compound  space group  method  magnetic moment [μB/atom]
CaNb2N2  P-3m1, trigonal  r²SCAN  0.00
BaLuCuSe3  Cmcm, orthorhombic  HSE06  0.00
Ni6SiO8  Fm-3m, cubic  r2SCAN+U  0.00
RbMn2AsS  Cmcm  r2SCAN+rVV10  0.00
Si2O3S  C2, monoclinic  rev-vdW-DF2  0.00
LiGeBO3  P-1, triclinic  r²SCAN  0.00
alpha-MnSO4  -  PBE  0.00
K2Te  P63/mmc  r²SCAN  0.00
Li7N2I  Fd-3m, cubic  r²SCAN  0.00
CuBr  P6422, hexagonal  rev-vdW-DF2  0.00
Co2InSe4  P-42m, tetragonal  r²SCAN  0.00
RbGe3As3  Cmc21, orthorhombic  r²SCAN  0.00
CrTi3O6  Ia-3, cubic  r2SCAN+U+rVV10  0.60
ArCr2CF2  P-3m1  r2SCAN+rVV10  0.00
PbTiO3  Fd-3m, cubic  r2SCAN+U  0.00
PbF2  Fm-3m  r2SCAN+rVV10  0.00